Simulation summary

formula, symmetry, system, functional, remark, result
MgPdAuZn intermetallic, F-43m, "(110)-oriented surface, 6.6 Å thin film", r²SCAN+SOC, -, density of states within about 0.2 eV of the Fermi level 0.373 states/eV per atom
Ti4MoIr5 intermetallic, P4/mmm, "(110)-oriented surface, 8.1 Å thin film", r²SCAN+SOC, -, density of states within about 0.2 eV of the Fermi level 0.794 states/eV per atom
Ti3Co2Al3, P-62m, -, WC, -, density of states within about 0.2 eV of the Fermi level 0.496 states/eV per atom
RhPt2Zn intermetallic, R-3m, -, HSE06, -, density of states within about 0.2 eV of the Fermi level 0.396 states/eV per atom; spin polarisation near the Fermi level -29.89 %; largest spin moment on one atom 1.226 μB
niobium molybdenum ruthenium carbide NbMoRuC, P-6m2, -, vdW-DF3-opt1, -, density of states within about 0.2 eV of the Fermi level 0.618 states/eV per atom
CaCu4Zn4, I4/m, "(101) surface, 7.6 Å film", LDA, doubtful, density of states within about 0.2 eV of the Fermi level 0.424 states/eV per atom
Pt8Sn intermetallic, I4/mmm, "(110)-oriented surface, 11.8 Å thin film", HSE06, -, density of states within about 0.2 eV of the Fermi level 0.779 states/eV per atom
Nb3WCN3, P3m1, -, r2SCAN, -, density of states within about 0.2 eV of the Fermi level 0.167 states/eV per atom